Calculated properties

[r2SCAN+rVV10] trigonal HfTlS₂ (P3m1): net moment = 0.00 μB per atom
[LDA] monoclinic V₆Rh₅InO₂₄ (C2/m): net moment = 0.00 μB per atom
[PBEsol] tetragonal Ni₄ThLa (P4/nmm): net moment = 0.00 μB per atom
[r²SCAN] tetragonal Pb₂Ni₂ZrSc (I4̄2d): net moment = 0.00 μB per atom
[r2SCAN+rVV10] hexagonal ordered Ba₀.₅Sr₀.₅Cu (P6₃mc): net moment = 0.00 μB per atom
[r²SCAN] Y5Cl (P-3m1) (remark: the magnetic order is undecided): net moment = 0.00 μB per atom
[r²SCAN] trigonal CuCoHf₂Ge₂ (P3m1): net moment = 0.00 μB per atom
[r2SCAN+rVV10] rhombohedral LiAsF₆ (R3̄): net moment = 0.00 μB per atom
[r2SCAN+rVV10] orthorhombic PtGeP (Pbca): net moment = 0.00 μB per atom
[r²SCAN] monoclinic Pt₄IrRh₆ (C2/m): net moment = 0.00 μB per atom
[r²SCAN] tetragonal NiFeDySi₂ (I4̄m2) (remark: 4f moments left out): net moment = 0.00 μB per atom
[HSE06+D3] rhombohedral BaPbB₂O₆ (R3̄): net moment = 0.00 μB per atom